Simulation summary

HSE06 predicts that LiNi14Au5 intermetallic (I4/m, no. 87) (remark: doubtful: the run may have ended in a false, metastable or unconverged electronic or spin state) has a density of states within about 0.4 eV of the Fermi level of 0.274 states/eV per atom, a spin polarisation near the Fermi level of -22.14 % and a largest spin moment on one atom of 0.940 μB.

r2SCAN predicts that copper nickel vanadium oxide (CuNiV2O7) (Cc, no. 9) has a bulk modulus of 94 GPa.

HSE03 gives the (001) surface of Ru3Rh2CoAl6 (Immm) (12.5 Å film) a density of states within about 0.2 eV of the Fermi level of 0.287 states/eV per atom.

r2SCAN gives neutral V_K in potassium magnesium tin telluride (K2MgSnTe4) (I-42m, no. 121) (32-atom supercell) a mean outward shift of the defect site's first shell of neighbours of -0.056 Å and a largest shift of a host atom of 0.428 Å.

r2SCAN gives neutral C_i in titanium platinum carbide (Ti3PtC2) (P63/mmc, no. 194) (48-atom supercell) a largest shift of a host atom of 0.163 Å.

r2SCAN+SOC predicts that LaCu5 (F-43m) has a density of states within about 0.4 eV of the Fermi level of 0.452 states/eV per atom.

r2SCAN predicts that Al6PAs5 (C2, no. 5) has a theoretical widest gap near the Fermi level of 1.735 eV and a theoretical gap between filled and empty levels of 1.735 eV.

PBEsol predicts that Na_As in Cu3AsS4 (P-43m, no. 215) (1 in every 4 substituted) has a density of states within about 0.4 eV of the Fermi level of 0.488 states/eV per atom.

TM gives neutral As_Sb (site 1 of 3) in In3AlAsSb3 (P3m1, no. 156) (32-atom supercell) a density of states within about 0.4 eV of the Fermi level of 0.058 states/eV per atom.

MS1 predicts that a (110) slab of indium tantalum oxide (InTaO3) (C2/m, no. 12) (12.5 Å thick) (remark: doubtful: it includes the strain energy of another functional's geometry) has a surface energy of 0.42 J/m².

WC gives Co3Ni2Cu5 intermetallic (P3m1, no. 156) a density of states within about 0.4 eV of the Fermi level of 0.750 states/eV per atom, a spin polarisation near the Fermi level of -52.47 % and a largest spin moment on one atom of 1.700 μB.

r2SCAN gives Nb10AgAu intermetallic (C2/m, no. 12) a density of states within about 0.4 eV of the Fermi level of 0.906 states/eV per atom and an energy of mixing from Nb5Ag and Nb5Au in the Cmmm structure of -3.192 meV/atom.